DFT results

crystal  symmetry  functional  remark  longitudinal speed of sound in a polycrystal [km/s]  transverse speed of sound in a polycrystal [km/s]  elastic Debye temperature [K]
Hf6Zn4InPb  I4/mmm  DFT-r2SCAN  -  3.836  2.045  253.9
Pt4Zn3Au  Fmm2  DFT-PBEsol  -  3.932  1.618  222.5
NiPdAuZn  Pmmm  DFT-r2SCAN  -  4.372  2.091  290.3
Pd4Ni4Pt  I4/mmm  DFT-r2SCAN  -  4.613  1.939  276.1
SnSi5N8  Pm  MACE-MPA-0 (machine-learned potential)  -  8.726  4.761  700.4
Sc8AsP3Sb4  I4/mmm  DFT-PBEsol  -  5.476  3.107  369.4
radium telluride  Fm-3m  PET-MAD-S 1.6 (machine-learned potential)  -  2.578  1.494  135.7
Sn5GeN8  R-3m  DFT-r2SCAN  -  6.837  3.906  554.0
In2Al5GaSb2As6  Fmm2  PET-OMat-S (machine-learned potential)  -  4.726  2.680  297.3
Mn2CoAl  P4mm  DFT-PBEsol  doubtful  7.038  4.149  610.8
cubic potassium metaniobate  -  DFT-HSE06  -  8.911  5.243  743.2
FePd5  Cmmm  DFT-PBEsol  -  5.111  2.539  350.4
In2Al2GaP3S3  Pmm2  DFT-PBEsol  -  4.701  2.600  304.0
In3As2P  Cmc21  PET-OMat-S+D3(BJ) (machine-learned potential)  -  4.159  2.255  248.1
MnFe3PtNi3  Imm2  DFT-PBEsol  -  5.467  3.040  446.8
FeIrB  Fdd2  DFT-PBEsol  -  5.161  2.558  382.5